DFT results

surface reaction SiH2I2* → SiH2I* + I* on silicon-terminated CoSi2(111) precovered with 6.3 CH2CHCH2/nm², A = 1.12 nm²
functional: optB88-vdW//rev-vdW-DF2
remark: not checked against measurements; the surface itself rearranges; the layer rearranges into a higher form than its reference, and a lower one may exist; the search may have missed a lower arrangement of the layer
ΔE of reaction with adsorbates at infinite separation: 1.52 eV